Computed values

Within MACE-MPA-0+D3(BJ) (machine-learned potential), a sheet of ZrTi2Sn2S10 (C2/m) (1 layer) is found to have a cleavage energy of 0.47 J/m².